DFT results

Si(111) with a full monolayer of H, one bound to each top Si atom, N atom (in N2, which has no bond to the surface; bonded to N; one of 2 alike) of reacted N2O (split into N2 (with no bond to the surface) and O (on Si)), adsorption density 0.87 nm⁻² by r2SCAN ΔSCF on r2SCAN+rVV10 geometries (remark: not checked against measurements; other products may be lower; less sure, as electrons probably drifted into a level that the hole pulls down; a charge-transfer final state, so the main line may lie higher) → N 1s BE shift (reference: N attached to N in N2O vapor) -2.34 eV, core-hole relaxation part of ΔEB(N 1s) w.r.t. N bound to a neighbouring N in gas-phase N2O -2.38 eV
the gas-phase dissociative electron attachment e⁻ + GeF(NH2) → GeF + NH2⁻ by ωB97M-V//ωB97X-D3(BJ) (remark: not checked against measurements) → thermochemical threshold at 0 K 3.19 eV
bare (0001) face of ruthenium, reaction MoO2Cl2 → MoOCl2* + O* at a full inhibitor layer of ethanol (bound by EtOH → C2H5O* + ½ H2; 5.7 per nm²), less one molecule per cell,, slab cell with a surface area of 1.57 nm² by r2SCAN+rVV10 (remark: the inhibitors move aside, over an unknown barrier) → Bader charge on the reacting Mo atom in the transition state 2.22 e, Bader charge on the reacting O atom in the transition state -1.03 e
alpha-quartz SiO2 [P3221], Ge on Si's site, charge -1, spin 1/2, about C1 symmetry, nucleus: O with 2 Si at 1.61 Å, 3.43 Å from the atom with the most spin by DFT-HSE06 (remark: a lower, rearranged state exists) → net p-electron spin within the atom's projector augmented-wave sphere 0.003 electrons
gas-phase dissociation AsH2(OiPr)⁺ → AsH(OiPr) + H⁺ by ωB97M-V//ωB97X-D3(BJ) (remark: not checked against measurements; the ion is at best metastable) → 0 K dissociation energy 7.46 eV
gaseous AlCl(OSiMe3), name: chloro(trimethylsiloxo)aluminium by PBE0-D3(BJ)//ωB97X-D3(BJ) (remark: not checked against measurements) → vertical ionisation energy (VIE) 8.48 eV, adiabatic ionisation potential (AIP) for forming the rearranged cation 6.74 eV, EA_v 1.41 eV, AEA 1.94 eV, first VDE of the corresponding monoanion 2.52 eV
the gas-phase dissociation FeOF⁺ → FeF⁺ + O by ωB97M-V//ωB97X-D3(BJ) (remark: not checked against measurements; unsure, as CCSD(T) disagrees; the double hybrid and the other functionals disagree; a ground state's spin is unsure) → 0 K dissociation energy 1.49 eV
InGaZnO4 (amorphous), Ga atom (neighbours O at 1.87, 1.88, 2.02, 2.03 and 2.09 Å; nearest metal In at 3.03 Å; 2.71 Å from the defect) at interstitial H (charge +1; as a hydroxyl; nearest metals In at 2.5 Å, In at 2.7 Å, In at 2.7 Å, Ga at 2.7 Å and Ga at 2.8 Å) by DFT-r2SCAN (remark: not checked against measurements; a learned potential made the glass; without the cell's charged background, about 0.2 eV higher per unit of positive charge; with the core hole its sign may differ) → initial-state Ga 1s core-level shift (CLS) from the mean Ga binding energy in the defect-free film 0.49 eV, Ga 1s binding energy shift without final-state effects, relative to the same atom in the absence of the defect 0.39 eV
a-In–Ga–Zn–O with cation ratio In:Ga:Zn = 1:2:1, Zn atom (bonded to 4 O and 1 H; to 4 O without the defect; 2.02 Å from the defect) at an O vacancy holding two H (charge 0; as two H on metals; the missing O was bonded to 1 In, 2 Ga and 1 Zn; nearest metals Zn at 1.9 Å, Ga at 2.0 Å, In at 2.2 Å, Ga at 3.0 Å and Ga at 3.2 Å) by LAK on r2SCAN geometries (remark: such values missed their lab check; a learned potential made the glass; includes a lasting rearrangement of the glass; the sign means little, as η is near 1) → electric quadrupole interaction constant C_Q(⁶⁷Zn) 23.7 MHz
bilayer of a-Al2O3 on top of a-InGaZnO4, Al atom (bonded to 3 O at 1.75 to 1.78 Å and 1 N at 1.83 Å; bonded to the added N; 0.5 Å into the amorphous Al2O3 from the interface) at an O vacancy with added N (charge 0; spin moment 1 μB; 0.6 Å into the amorphous InGaZnO4 from the interface) in a stack by DFT-HSE06 (remark: one small model of the interface) → net charge on Al from ground-state IAO population analysis 1.26 e
Al-substituted ZnO (P63mc, Zn-site dopant fraction 6.25%, dopant concentration 2.6×10²¹ cm⁻³), periodic charge-neutral doping, pristine r2SCAN lattice constants, SOC not included by DFT-r2SCAN (remark: not checked against measurements) → n/ND 1
monoclinic HfO2(-111) ALD starting surface with 2.3 terminal hydroxyls and 2.3 bridging hydroxyls (OH) per nm², reaction O-SiMe2(NMe2)* + H2O → O-SiMe2(OH)* + HNMe2 (co-reactant's ligand exchange; following O-H* + SiMe2(NMe2)2 → O-SiMe2(NMe2)* + HNMe2; the grafted Si is bonded to one O of the surface), lateral cell area of 1.31 nm² by HSE06-D3(BJ)//r2SCAN+rVV10 (remark: not checked against measurements) → adsorption energy before reaction (negative if bound) -1.22 eV, reaction energy ΔE, separated reactants → separated products 0.41 eV, energy of the separated products relative to the separated reactants, at the best site found -0.54 eV, ΔE_rxn from the separated reactants to the adsorbed products, prior to desorption -1.10 eV, energy required to desorb the gaseous product 1.51 eV
reaction Ti(N(CH3)2)2* → Ti(N(CH3)2)* + N(CH3)2* on Al-terminated Al3Ti(110) by harmonic transition-state theory on r2SCAN+rVV10//rev-vdW-DF2 (remark: the same calculation in rev-vdW-DF2 missed its lab check on barriers; the program warned about an electronic state; may include the slab's own magnetism) → log10 of the reverse rate constant in s⁻¹ at 300 °C, per site at unit coverages 8.9
bilayer of a-Al2O3 on top of a-InGa3Zn2O8, Ga atom (bonded to 4 O at 1.85 to 2.00 Å; 1.8 Å from the defect's centre; 0.8 Å into the amorphous Al2O3 from the interface) at an O vacancy with added 2 H (charge +4; 0.7 Å into the amorphous InGa3Zn2O8 from the interface) in a stack by r2SCAN ΔSCF on HSE06 geometries (remark: atoms' shifts narrowly missed their lab check; one small model of the interface; includes a wider rearrangement of the stack; the passivant doesn't stay bonded at the defect) → Ga 2p core-level shift (CLS) referenced to the same atom in the defect-free cell 1.20 eV
polar Pca2₁ phase of HfO2 with 6.25 cat.% Ce, coherent with the (111) plane of the polar phase at -3% biaxial strain, in its own most stable orientation, one SQS supercell (Hf30Ce2O64) by HSE06 on r2SCAN+rVV10 geometries (remark: not checked against measurements) → calculated electronic band gap (counting any defect levels) 4.2 eV
rutile cell of 8 TiO2 formula units in which zirconium replaces 1 of the titanium atoms, commensurately strained (101) thin film on SnO2, film space group P1, in the ideal rutile frame by r2SCAN+rVV10 (remark: not checked against measurements; for one orientation of the dopants; the cell is polar, so this may be a frozen ferroelectric's response; undoped rutile TiO2 comes out much too soft; includes local shifts around the defects) → P_ionic from formal oxidation states 6.3 μC/cm2
charge-compensated Ba-doped HfO2, space group Pbcn (No. 60), 3.12% cation-site doping, 1.56% of O sites vacant, coherent with the (111) plane of the polar phase at +3% biaxial strain, in its own most stable orientation, one SQS supercell (Hf31BaO63) by r2SCAN+rVV10 (remark: not checked against measurements) → calculated electronic band gap (counting any defect levels) 4.7 eV
(21-32) twin boundary in WC-type WC by r2SCAN + Landauer transport (remark: this method missed its lab check on pure metals' clean boundaries) → RA product 8.32 fΩ m², mean electron reflectivity 69.5 %, areal Landauer conductance 0.08359 ×10¹⁵ S/m²
HF adsorbate on hydroxylated hexagonal wurtzite ZnO(10-10) with surface densities of 3.0 nm⁻² terminal OH, 3.0 nm⁻² bridging OH and 3.0 nm⁻² H2O, molecularly adsorbed at 0.75 per nm² by RPA+rSE@PBEsol//r2SCAN+rVV10 (remark: not checked against measurements; at best metastable, as a reacted form is lower in r2SCAN+rVV10) → E_ads (negative for stable adsorption) -0.75 eV
LuCuSn [P63mc, no. 186], r2SCAN lattice parameters and atomic positions by PBEsol + Boltzmann transport with a constant mean free path (remark: not checked against measurements) → transverse orbital magnetoresistance Δρ/ρ at Bλ = 100 T nm (averaged over three axes) 0.83 %, transverse orbital magnetoresistance Δρ/ρ at Bλ = 1000 T nm (averaged over three axes) 56 %, orbital Δρ∥/ρ0 averaged over three axes at Bℓ = 100 T·nm 0.13 %, orbital Δρ∥/ρ0 averaged over three axes at Bℓ = 1000 T·nm 4.7 %
polar orthorhombic (Pca21) ZrO2 with La on 6.25% of the cation sites and Nb on 6.25% of the cation sites, stress-free, one quasi-random Zr28La2Nb2O64 cell, uniform polarization reversal with the polar and spacer layers swapping roles by r2SCAN+rVV10 → average anion displacement relative to the cations 0.562 Å, effective charge per anion over the polarization reversal path -1.98 e
SiH(NMe2)3 adsorbed on bare cubic TaN(100), distorted, coverage 0.65 per nm², intact by r2SCAN+rVV10 (remark: the thin slab distorts; the surface is metastable, as it has a lower form) → E_def,surf 0.49 eV, adsorbate preparation energy 3.50 eV, adsorbate-surface interaction energy E_int at the adsorbed geometry -6.47 eV, nonlocal dispersion component of E_ads -0.96 eV
free pair of neutral sodium and rhenium atoms, state: lowest found, energy reference: free atoms by scalar-relativistic MP2 (remark: not checked against measurements; lacks spin-orbit coupling, which matters here; less sure, as one determinant describes the pair poorly) → pair potential V(r) at r = 2.2 Å 1.633 eV, pair potential V(r) at r = 2.4 Å 0.790 eV
second transition state in the aqueous cleavage of the Si-O bond of Si(OH)2F-OSiH3 (a cluster model of SiO2) by acid hydrolysis with H3O⁺, 3 further explicit waters, etchant at 1 mol/L, associative path; at this point: 2 H transfers by B3LYP-D4/C-PCM → d(Si–O) for the bond to the leaving group 1.783 Å, absolute value of the imaginary frequency 371 cm⁻¹